First-principles data

- Pt₂Se₃ (space group R-3m), under biaxial strain of -3% in the (0001) plane: BEEF-vdW DOS within ~0.2 eV of E_F 0.246 states/eV per atom, strain energy 19.10 meV atom⁻¹, average in-plane stress (σ_xx + σ_yy)/2 (tensile > 0) -4.378 GPa
- FeCo2Ga3 (space group P4/mmm): MVS (remark: doubtful: the cells may be in different spin or electronic states, so their differences needn't come from the stated change) magnetization M 0.54 μB/atom